| Compound | Case | Functional | Remark | Apparent activation barrier, referenced to the gas-phase reactant [eV] |
|---|---|---|---|---|
| the reaction CH3OH* → CH3O* + H* on Ru(10-15) precovered with 8.9 CO per nm² | 1.35 nm² cell | rev-vdW-DF2 | this method missed its lab check on clean surfaces' barriers; the layer rearranges into a higher form than its reference, and a lower one may exist; the search may have missed a lower arrangement of the layer; any barrier to entering the layer is left out | -0.34 |
| decomposition of surface-bound CH₃CH(CH₃)OH to surface-bound CH₃CH(CH₃)O and H on Mo(110) with 3.6 coadsorbed PF₃ per nm² | 1.12 nm² surface supercell | r²SCAN+rVV10//rev-vdW-DF2 | the same calculation in rev-vdW-DF2 missed its lab check on clean surfaces' barriers; any barrier to entering the layer is left out | -1.12 |